DFT results

[DFT (LDA)] ordered Sn0.5Si0.375Ge0.125O2 (space group Pmm2) (remark: doubtful: it includes the strain energy of another functional's geometry): SnGeO4–SnSiO4 mixing energy (I41md endmembers as reference) = 4.858 meV per atom
[DFT-r2SCAN] ordered Sn0.5Si0.25Ge0.25O2 (space group Imm2) (remark: doubtful: it includes the strain energy of another functional's geometry): SnGeO4–SnSiO4 mixing energy (I41md endmembers as reference) = 3.014 meV per atom